Computed values

We ran RPBE on a regular Hf-O bond near the interface of orthorhombic Hf0.5Zr0.5O2(100) on amorphous SiO2 (0.2 Å into the orthorhombic Hf0.5Zr0.5O2 from interface 1, total charge 0, reaction: among the atoms of Hf-O + H2O, a step that breaks Hf-O, O-Si and O-H and forms O-H) (remark: one path at one site in one model; not checked against measurements) and found that its IS energy referenced to the separated reactants, neutral site and gas-phase H2O is -0.45 eV and its formation energy of the final state from the neutral site and gas-phase H2O is -0.33 eV.

When the oxygen vacancy near the interface between a HfO2/SiO2 stack and Si0.75Ge0.25(001) strained to the silicon lattice (0.3 Å into the Si0.75Ge0.25 from interface 1, the upper (001) face of Si0.75Ge0.25 against SiO2, total charge 0, reaction: Si-Si + H2O → Si-OH + H-Si) is calculated with r2SCAN+rVV10 (remark: one path at one site in one model; not checked against measurements), the IS energy referenced to the separated reactants, neutral site and gas-phase H2O is -1.84 eV, the saddle-point energy relative to the neutral site and H2O at infinite separation is 1.37 eV and the formation energy of the final state from the neutral site and gas-phase H2O is -0.28 eV.